Calculated properties

According to r2SCAN meta-GGA, the (110) surface of VNiGa2 (space group P4/mmm) (7.7 Å film) has a work function Φ of 4.5 eV. According to DFT (PBEsol), the (110) surface of Ta3Pt4 (space group I4/mmm) (7.1 Å film) has a work function Φ of 4.8 eV. At the DFT (PBEsol) level, the (0 1 0) facet of SrPt2As2 (strontium platinum arsenide) (space group P21/c, monoclinic) (t_film = 8.9 Å) shows a work function Φ of 4.0 eV. According to r2SCAN meta-GGA, a (100) slab of CaPd2InGa intermetallic (film thickness ~9 Å, plane indexed on the ordered lattice) has a work function Φ of 3.9 eV. At the SOGGA level, a (001) slab of ZrMnGe (zirconium manganese germanide) (ca. 14 Å thick, in the ordered crystal's own setting, outermost Zr sites occupied by Ti) shows a work function Φ of 4.1 eV. At the mBEEF level, the (100) surface of LaCuAlSi2 (space group I-4m2) (8.1 Å film) shows a work function Φ of 3.9 eV. At the HSE12s level, the (0 1 0) facet of Fe6PdNi5 intermetallic (space group Cmmm, orthorhombic) (t_film = 10.6 Å) shows a work function Φ of 4.1 eV. At the DFT-LDA level, the (0 0 1) facet of HfCoSi2 (hafnium cobalt silicide) (space group Cmcm, orthorhombic) (t_film = 7.8 Å) shows a work function Φ of 4.6 eV. According to HSE06 hybrid DFT, the (10-10) surface of Ru5Ni (space group R32) (8.0 Å film) has a work function Φ of 4.5 eV. According to DFT (PBEsol), the (1 0 0) facet of LaPtGe3 (lanthanum platinum germanide) (space group P2/m, monoclinic) (t_film = 8.5 Å) has a work function Φ of 4.1 eV. According to DFT (PBEsol), the (1 0 1) facet of Ca5Zn4Ga intermetallic (space group P4/mmm, tetragonal) (t_film = 7.1 Å) has a work function Φ of 3.2 eV. According to DFT (PBEsol), the (1 0 0) facet of PrSF (space group P4/nmm, tetragonal) (t_film = 3.9 Å) has a work function Φ of 4.7 eV. According to HISS, the (1 0 0) facet of MnFe3Co intermetallic (space group Cmmm, orthorhombic) (t_film = 7.9 Å) (remark: doubtful: the cells may be in different spin or electronic states, so their differences needn't come from the stated change) has a work function Φ of 4.4 eV. According to mBEEF, the (1 1 0) facet of Ti2FePt intermetallic (space group P4/mmm, tetragonal) (t_film = 6.0 Å) has a work function Φ of 4.5 eV. According to HSE12s, the (10-10) facet of CoAg2Cu3 intermetallic (space group P-3m1, trigonal) (t_film = 9.2 Å) (remark: doubtful: the cells may be in different spin or electronic states, so their differences needn't come from the stated change) has a work function Φ of 4.1 eV. At the HSE06 hybrid DFT level, the (11-20) surface of YHfN2 (space group R-3m) (8.2 Å film) shows a work function Φ of 2.8 eV. At the HSE06 hybrid DFT level, the (1 0 0) facet of Hf4ZrC2N3 (space group C2/m, monoclinic) (t_film = 14.0 Å) shows a work function Φ of 3.7 eV. According to r2SCAN meta-GGA, the (100) surface of Mo4Cr3 (space group I4/mmm) (6.0 Å film) has a work function Φ of 3.9 eV. At the DFT (PBEsol) level, a (11-20) slab of TiRhGe (titanium rhodium germanide) (ca. 9 Å thick, in the ordered crystal's own setting, outermost Rh sites occupied by Cu) shows a work function Φ of 4.4 eV. At the vdW-DF3-opt1 level, the (1 0 0) facet of TaNi4Ga intermetallic (space group C2/m, monoclinic) (t_film = 4.2 Å) shows a work function Φ of 4.8 eV. At the WC level, a (11-20) film of In2CoNiSb2 (about 9 Å thick ({110} on the underlying cubic axes), with Ag for the outermost Co) shows a work function Φ of 4.2 eV. At the r2SCAN meta-GGA level, the (1 1 0) facet of TiFe2Ga intermetallic (space group Fm-3m, cubic) (t_film = 8.1 Å) shows a work function Φ of 4.4 eV. According to DFT (PBEsol), the (1 1 0) facet of Nb2Al3 intermetallic (space group C2/m, monoclinic) (t_film = 9.7 Å) has a work function Φ of 3.8 eV. At the HSE06 hybrid DFT level, the (1 0 0) facet of Zr2AlSi2 (zirconium aluminum silicide) (space group Immm, orthorhombic) (t_film = 7.7 Å) shows a work function Φ of 4.2 eV.